Simulation summary

Formula; Case; Theory; Remark; Result
Si(100)-(2×1), with one F on each dimer atom; etch step (*Si)2(*SiF)Si• + CCl4(g) → (*Si)2(*SiF)SiCl + CCl3(g) (the dangling bond taking Cl from CCl4), 1.18 nm² cell; rev-vdW-DF2//r2SCAN+rVV10; "r2SCAN+rVV10 missed its lab check on barriers; no saddle was found; semilocal DFT tends to lower or remove radicals' barriers; the barrier from the intact adsorbed state is unknown"; effective barrier including desorption, defined as the largest rise from any state to a later state 0.20 eV
chlorinated monoclinic HfO2(-111), with 2.3 terminal Cl and 6.9 bridging Cl per nm²; etch step *HfCl3 + *O + HF(g) + H2O(g) → *HfCl3-F + *O-H + H2O(g) (HF splitting its H-F bond over HfCl3 and O, with H2O as the proton's relay), surface unit cell of 1.31 nm²; r2SCAN+rVV10; "not checked against measurements; a barrierless path may exist; a better way to the gas may need less; a higher saddle may lie on the way; a lower path may exist; includes the strain of a crowded layer; the products lie above the transition state; the saddle covers only a later part of the step"; effective barrier including desorption, defined as the largest rise from any state to a later state 1.35 eV
inward migration of atomic hydrogen at the (111) surface of platinum; most weakly bound H adatom at a coverage of 14.8 atoms/nm² (7 per cell), the rest remaining adsorbed, from its most stable surface site to its most stable subsurface site within 2.15 Å of the surface; rev-vdW-DF2; not checked against measurements; "overall barrier height excluding zero-point energy 0.90 eV; ZPE correction to the activation energy 0.01 eV; rate prefactor ν at 300 °C 7.6e+12 s⁻¹"
inward diffusion of H at the Si-terminated tetragonal MoSi2(112) surface; the most weakly bound atom of an adsorbed layer of 9.7 H atoms/nm² (8 per cell), with the others left on the surface, from its most stable site on the surface to that up to 2.15 Å deep; BEEF-vdW on rescaled rev-vdW-DF2 geometries; not checked against measurements; overall barrier height excluding zero-point energy 1.53 eV
H-terminated 4H-SiC(000-1) with bilayer steps; reaction NH2(g) + H* → NH3(g) (abstraction by a radical) at a surface Si atom at a step's edge, surface cell area 2.62 nm²; ωB97M-V//r2SCAN+rVV10 with a CCSD(T) cluster correction; "r2SCAN+rVV10 missed its lab check on barriers; no saddle was found"; energetic span of the reaction path, desorption included (largest rise from any state to a later one) 0.24 eV
Ru(0001) with 6.0 Cl per nm² on its terrace; etch step *RuO + *Cl → RuOCl(g) (the Ru is an adatom, and takes Cl from the terrace), 1.01 nm² cell; r2SCAN+rVV10; "not checked against measurements; a structure isn't fully relaxed; other bonds change too; the open-shell product is less sure; the product is barely a minimum"; effective barrier including desorption, defined as the largest rise from any state to a later state 4.25 eV
α-quartz SiO2(10-10) with 7.6 vicinal silanols per nm²; etch step (*O)3Si(OH) + HF(g) + NH3(g) → (*O)2SiF(OH) + *OH + NH3(g) (HF breaking the Si-O back bond, with NH3 as the proton's relay), 1.31 nm² supercell; RPBE//r2SCAN+rVV10; "r2SCAN+rVV10 missed its lab check on barriers; a better way to the gas may need less"; overall reaction barrier, taken as the greatest climb from any state to a later one on the energy profile including desorption 2.10 eV
bixbyite In2O3(111) after fluorination to 3.4 bridging F atoms per nm²; etch step *InF + *O + HF(g) + H2O(g) → *InF-F + *O-H + H2O(g) (HF splitting its H-F bond over InF and O, with H2O as the proton's relay), at a site with one In that starts bonded to O at 2.15, O at 2.16, O at 2.20, O at 2.25, O at 2.27 and F at 2.28 Å, 1.78 nm² cell; HSE06-D3(BJ)//r2SCAN+rVV10; "not checked against measurements; no saddle was found; other bonds change too; the barrier from the intact adsorbed state is unknown; the path is probably at a poor site"; overall reaction barrier, taken as the greatest climb from any state to a later one on the energy profile including desorption 0.45 eV
Ti(0001) with 0.8×10¹⁴ I/cm² on its terrace; etch step *TiI + *I → TiI2(g) (the Ti is an adatom, and takes I from the terrace), surface unit cell of 1.19 nm²; RPBE//r2SCAN+rVV10; "not checked against measurements; its electronic state is in doubt; r2SCAN+rVV10's magnetism here may be an artefact; the open-shell product is less sure; the saddle may be that of another motion"; effective barrier including desorption, defined as the largest rise from any state to a later state 4.01 eV
β-ZrF4(-111); ligand transfer F* + Sn(acac)2 → acac* + SnF(acac), which hands acac to a top Zr atom (originally bonded to 6 F), 1.80 nm² cell; HSE06-D3(BJ)//r2SCAN+rVV10; "r2SCAN+rVV10 missed its lab check on barriers; a lower path may exist; no saddle was found"; effective barrier including desorption, defined as the largest rise from any state to a later state 1.27 eV
migration of the Si atom deeper into Al3Ta at its Al-terminated (110) surface; 1.4 Si atoms/nm², from its most stable site on the surface to that 2.15 to 5 Å deep; rev-vdW-DF2; "not checked against measurements; metastable, as a structure with a displaced host atom lies lower; a lower minimum on the outer side makes the barrier from there higher; the saddle leads to a state with a displaced host atom"; "overall barrier height excluding zero-point energy 2.97 eV; ZPE correction to the activation energy 0.01 eV; rate prefactor ν at 300 °C 8.5e+11 s⁻¹"
inward diffusion of H at the Ru/Si-terminated CsCl-type RuSi(110) surface; most weakly bound H adatom at a coverage of 9.6 atoms/nm² (7 per cell), the rest remaining adsorbed, from its most stable surface site to its most stable subsurface site within 2.15 Å of the surface; rev-vdW-DF2; not checked against measurements; "overall barrier height excluding zero-point energy 1.33 eV; ZPE correction to the activation energy -0.04 eV; rate prefactor ν at 300 °C 5.1e+12 s⁻¹"